When C on O's site next to a vacancy of O in HfO2 (space group Pca21) (charge +3, spin 1/2, on the O site with 3 Hf at a mean 2.10 Å and the O site with 4 Hf at a mean 2.18 Å, about C1 symmetry, nucleus: Hf with 7 O at 2.03 to 2.26 Å, 4.72 Å from the atom with the most spin) is calculated with PBEsol on HSE06 geometries (remark: the electron may be partly the host's own; the isotropic part lacks core polarization), the A$_{iso}$(¹⁷⁷Hf) is 16.0 MHz and the dipolar ¹⁷⁷Hf hyperfine coupling constant T (A∥ = a$_{iso}$ + 2T) is 0.89 MHz.